Simulation summary

optB86b-vdW run on As₃B₆PSb₂ in P1 (remark: doubtful: it includes the strain energy of another functional's geometry) finished: energy of mixing from B3As2Sb and B3P2Sb in the Imm2 structure = 2.861 meV/atom